Crystal  Symmetry  System  Functional  Remark  ΔHf [eV atom⁻¹]  observed
orthorhombic Cu3InO2  Pmma, #51  -  WC  doubtful: it includes the strain energy of another functional's geometry  -0.38  -
TaNbCo6  Fm-3m  -  MACE-MPA-0 (machine-learned potential)  -  -0.19  -
Ge2Al2O5  P-3m1  -  r²SCAN+rVV10  -  -1.87  -
cubic Zn2ScAu  Fm-3m, #225  -  PET-MAD-S 1.6 (machine-learned potential)  -  -0.49  -
orthorhombic Cd2MgSSe2  Imm2, #44  -  GGA-PBE  -  -0.85  -
trigonal SnTiSr2S6  P-3m1, #164  -  GGA-PBEsol  -  -1.26  -
hexagonal Mg3Au  P-6m2, #187  -  AM05  -  -0.18  -
orthorhombic VTiC2  Imma, #74  -  r²SCAN  doubtful: it includes the strain energy of another functional's geometry  -0.80  -
hexagonal zinc(II) sulfide  -  B4-type starting model  r²SCAN  -  -0.98  ZnS (phase not stated): formation enthalpy = -206 kJ/mol (298 K)
orthorhombic FeCsPO4  Pna2_1, #33  -  PBE+U  -  -2.45  -
monoclinic ordered ZnSe0.75Te0.25  Cm, #8  -  MACE-MPA-0+D3(BJ) (machine-learned potential)  -  -0.60  -
tetragonal aluminium tantalate  I-4m2, #119  -  GGA-PBE  -  -2.83  -
hexagonal hafnium mononitride  P6_3mc, #186  -  DFT-LDA  -  -1.86  HfN (NaCl type, Fm-3m): formation enthalpy = -369.4 kJ/mol
Ag2AuSn  P3m1  -  PBE+rVV10L  doubtful: it includes the strain energy of another functional's geometry  0.06  -
NiCuZn2  Pmmm  -  PET-OMat-S (machine-learned potential)  -  -0.17  -
CdSnSb2  I-42d  -  PET-MAD-S 1.6 (machine-learned potential)  -  -0.09  -